Computed values

Calculations on the Cd 3d5/2 XPS peak of chalcopyrite CdGeAs2 in #122 with DFT-HSE06 yield a core-level binding energy referenced to the VBM of 402.26 eV.
Calculations on the Ba 3d core level of BaAl4O7 in Pnma (reference: barium, in space group 229) with DFT-r2SCAN yield a core-level binding energy referenced to the VBM of 778.95 eV, a XPS binding energy shift of -1.55 eV, an initial-state contribution to the binding energy shift of -3.97 eV and a screening contribution to the core-level shift of 2.42 eV.
Calculations on the In 3d5/2 core level of Bi2In4S9 in P21/m with DFT-HSE06 yield a core-level binding energy referenced to the VBM of 440.76 eV.
Calculations on the Te 3d5/2 XPS peak of cubic Zn3BeTe4 in #215 with DFT-HSE06 yield a core-level binding energy referenced to the VBM of 569.20 eV.